DFT results

TASK gives V_O near the interface of m-HfO$_{2}$ (001) over amorphous SiO$_{2}$ (distance to interface 2 = 1.9 Å, in a-SiO$_{2}$, Si coordination number 2) (remark: one site in one model; shallow levels aren't counted; a nearby site is lower; a lower state of another sort isn't counted) a stable charge with the Fermi level at the VBM of monoclinic HfO2 of 2 e and a stable charge with the Fermi level at the CBM of monoclinic HfO2 of 0.00 e.